Within GGA-PBEsol, a (110) slab of LaCu₂SnSb (~9 Å thick ({100} of the parent tetragonal lattice), outermost Cu replaced by Zn) is found to have a vacuum work function of 3.85 eV.

A neutral W monovacancy (next to 4 Mo and 4 W) in W₅Mo₂ (space group R-3m) (W-rich environment, 28 atoms per supercell) was studied in r2SCAN+SOC (remark: doubtful: it includes the strain energy of another functional's geometry), where its formation energy E_f equals 3.46 eV.